Calculated properties

With HSE06, we obtain for an O vacancy with added 2 F near the interface of amorphous SiO2 on amorphous InGaZnO4 (0.3 Å into the amorphous SiO2 from interface 1) (remark: one site in one model; shallow levels aren't counted) a stable charge state at the VBM of amorphous InGaZnO$_{4}$ of 2 e and a charge state of lowest formation energy at the conduction band minimum of amorphous InGaZnO$_{4}$ of 0.00 e.